Computed values

Compound, Symmetry, Functional, Result
Sc₃Zr₈, "C2/m, no. 12", DFT-r2SCAN, unscreened Drude plasma frequency ħω_p 3.07 eV; minimum Drude plasma frequency over polarization directions 2.94 eV; ħω of the lowest plasmon 7.48 eV; LSPR quality factor −ε′/ε″ (λ = 633 nm) 0.36; opaque-surface solar absorptance α_sol 37 %; fraction of daylight transmitted by a 10-nm-thick film 28 %
BiAlTeO₆, "P312, no. 149", r2SCAN shifted to the HSE06 gap with spin–orbit coupling, "n(E ⊥ c) at 589 nm 2.11; n (E ∥ c, λ = 589 nm) 2.15"
PbTiV₂O₈, "Cc, no. 9", DFT-r2SCAN, average QTAIM charge of Pb 1.56 e; average QTAIM charge of Ti 2.41 e; average QTAIM charge of V 2.27 e; average QTAIM charge of O -1.06 e
Ba3Pb2PaO9, P-3m1, DFT-r2SCAN, Pb-site Vzz -0.84 ×10²¹ V/m²; asymmetry parameter η of the Pb EFG tensor 0.00